Li4MoO5 (space group P-1) was studied in DFT (r2SCAN), where its F_vib(50 K) equals 72 meV atom⁻¹, its F_vib(100 K) equals 72 meV atom⁻¹, its F_vib(200 K) equals 66 meV atom⁻¹, its F_vib(298 K) equals 53 meV atom⁻¹, its F_vib(600 K) equals -22 meV atom⁻¹ and its F_vib(1000 K) equals -176 meV atom⁻¹.

Y3Ni6Ga2 (space group Im-3m) was studied in DFT (r2SCAN), where its ΔSC equals 0.047 meV, its London penetration depth λL equals 110 nm, its ξ equals 690 nm, its Sommerfeld constant γ including the electron-phonon factor (1 + λ) equals 22 mJ/(K² mol of formula units), its D(EF) including both spins equals 0.60 per eV per atom and its plasma frequency equals 2.2 eV.

CaRuO4 (space group I41/amd) was studied in r2SCAN and HSE06, where its band center of the strongest IR absorption equals 775 cm^-1, its highest infrared intensity among the vibrational modes equals 1560 km/mol, its IR intensity summed over all modes equals 3656 km/mol and its ωLO,max equals 884 cm^-1.

Electron carriers in TbIrSi3 (space group I4mm) was studied in hybrid DFT (HSE06), where its 600 K Seebeck coefficient when doped to 1e+18 carriers per cubic centimeter equals 5 μV/K, its 600 K Seebeck coefficient when doped to 1e+19 carriers per cubic centimeter equals 5 μV/K, its 600 K Seebeck coefficient when doped to 1e+20 carriers per cubic centimeter equals 5 μV/K and its 600 K Seebeck coefficient when doped to 1e+21 carriers per cubic centimeter equals 4 μV/K.

Hole carriers in orthorhombic bismuth fluoride was studied in r2SCAN + SOC, where its 900 K Seebeck coefficient when doped to 1e+18 carriers per cubic centimeter equals 838 μV/K, its 900 K Seebeck coefficient when doped to 1e+19 carriers per cubic centimeter equals 639 μV/K, its 900 K Seebeck coefficient when doped to 1e+20 carriers per cubic centimeter equals 441 μV/K and its 900 K Seebeck coefficient when doped to 1e+21 carriers per cubic centimeter equals 242 μV/K.

Within DFT (r2SCAN), TiNiSi-type YPdAl is found to have a vF,rms of 0.45 ×10⁶ m/s, an electron–phonon coupling-weighted log-average phonon energy ħω_log of 13 meV, a coupling-weighted RMS phonon energy of 17 meV, a λ⟨ω²⟩ of 110 meV², a phonon energy at which the cumulative electron-phonon coupling λ(ω) reaches half its total of 13 meV and a ħω_max of 36 meV.

ZnAl2Se2S2 (space group C2) was studied in DFT (r2SCAN), where its mean on-site force constant Φii of Zn equals 99 N/m, its mean on-site force constant Φii of Al equals 192 N/m, its mean on-site force constant Φii of Se equals 146 N/m and its mean on-site force constant Φii of S equals 152 N/m.

Within r2SCAN+rVV10, digallium tritelluride (space group I41md) (at a temperature of 300 K) is found to have an upper cut-off frequency enclosing 50% of the integrated spectral thermal conductivity κ(ω) for 100 nm grains of 40 cm^-1 and an upper cut-off frequency enclosing 90% of the integrated spectral thermal conductivity κ(ω) for 100 nm grains of 107 cm^-1.